Calculated properties

Ag (elemental silver) (R-3m, no. 166), (11-20) slab, d_slab = 7.2 Å by PBEsol => γ_surf 1.14 J/m² [lab value: Ag (Fm-3m): mean surface energy 1.14 J/m²]
Al4AsPBi2 (Pm, no. 6) by LDA => ΔE_mix vs. R3m Al2AsBi and R3m Al2PBi 1.340 meV/atom
CdGePAs (R3m), (11-20) surface, 8.2 Å film by PBEsol => EA 4.65 eV
FeCo3PtNi3 (Pmm2, no. 25) by MACE-MPA-0 (machine-learned potential) => VRH shear modulus G 94.02 GPa, polycrystalline Young's modulus (Hill) 243.4 GPa, VRH Poisson's ratio 0.294
WP2 (tungsten diphosphide) (Cmc21, no. 36), (010) slab, d_slab = 22.4 Å by PBE => γ_surf 1.41 J/m²
rhombohedral molybdenum diboride by PBEsol => mean density of states in a window of roughly ±0.4 eV centred on EF 0.291 states/eV per atom
KLi4NbO5 (P-1, no. 2) by PBE => calculated width of the largest electronic gap close to EF 4.060 eV, calculated energy gap between occupied and unoccupied states 4.060 eV
(100)-oriented Au2Cu2InSn surface (I4mm, no. 107), d_slab = 6.0 Å by PBEsol => mean density of states in a window of roughly ±0.2 eV centred on EF 0.445 states/eV per atom
dolomite-type SrB2SnO6 (R-3, no. 148), indium at the tin position, 1 out of 4 by PET-OMat-S (machine-learned potential) => substitution energy 1.49 eV
Ta2Si (ditantalum silicide) (I4/mcm, no. 140), neutral silicon vacancy defect, calculated in a cell of 24 atoms by PBEsol => avg. 1NN radial relaxation around the defect (+ outward, − inward) -0.065 Å, maximum host-atom displacement 0.073 Å
4H-tin(IV) sulfide by LDA => cell volume per atom 21.7 Å³ per atom
wurtzite AlN (P63mc), (11-20) surface, 9.3 Å film by LDA => γ_surf 2.60 J/m²
HfZr3Ti2N6 (Cm, no. 8), neutral nitrogen vacancy defect (next to 2 Hf, 2 Ti and 2 Zr), relative to the pure elements, supercell of 36 atoms by r2SCAN (remark: doubtful: it includes the strain energy of another functional's geometry) => formation energy 3.35 eV
L12 Ni3Fe (Pm-3m, no. 221) by EAM (force field) => VRH shear modulus G 69.88 GPa, polycrystalline Young's modulus (Hill) 182.9 GPa, stiffness matrix element C11 202.0 GPa, stiffness matrix element C12 137.7 GPa, stiffness matrix element C44 116.8 GPa, VRH Poisson's ratio 0.308 [lab value: C11 246 GPa (298 K), C12 148 GPa (298 K), C44 124 GPa (298 K)]
Ga3SeS2, sheet by PBE+D3(BJ) => EA 3.78 eV
MoSTe (Cm), neutral S vacancy (site 3 of 3), 27-atom cell, from the pure elements by LDA (remark: doubtful: it includes the strain energy of another functional's geometry) => formation energy 3.88 eV